r2SCAN+rVV10 gives the reaction Sn(N2H4)* + 4 F* → Sn vacancy + SnF4(N2H4)(g) at a top Sn atom (originally bonded to 6 F) on (001) SnF₄ (A = 1.65 nm² per surface cell) (remark: not checked against measurements) an energy required for desorption of the etch product of 4.85 eV.

rev-vdW-DF2 gives the reaction SiCl₄* → SiCl₃* + Cl* on Ni/Si-terminated NiSi(111) precovered with 1.9 (EtCp) per nm² (lateral cell area: 1.54 nm²) (remark: this method missed its lab check on clean surfaces' barriers; the clean surface's cell may differ in width) a coverage-induced shift of the transition-state energy from its clean-surface value, both relative to the gas phase of -0.05 eV.

HISS predicts that Co replacing Ti in tetragonal O₃SrTi (M_tot = 4 μ_B at q = -1, M_tot = 3 μ_B at q = -2) (remark: depends on the cell's size; may include a distortion of the host itself; such values missed their lab check) has a ΔE_rel at q = -1, initial geometry q = -2 of 1.03 eV, an electron–phonon coupling strength (Huang–Rhys factor) in charge state -1, from the geometry of charge state -2 of 23, an effective harmonic phonon energy of the q = -1 potential energy curve in the -1/-2 configuration coordinate diagram of 37 meV, a ΔE_rel at q = -2, initial geometry q = -1 of 1.10 eV, an electron–phonon coupling strength (Huang–Rhys factor) in charge state -2, from the geometry of charge state -1 of 23 and an effective harmonic phonon energy of the q = -2 potential energy curve in the -1/-2 configuration coordinate diagram of 40 meV.

rev-vdW-DF2 with HSE06 band edges predicts that Li replacing Ti in tetragonal BaO₃Ti [P4mm, no. 99] (each chemical potential set to the energy per atom of the pure element) (remark: the perfect host is probably unstable at 0 K; not checked against measurements) has an energy of defect formation with the Fermi level at the gap centre of 5.93 eV and a most stable charge state with the Fermi level at midgap of -3 e.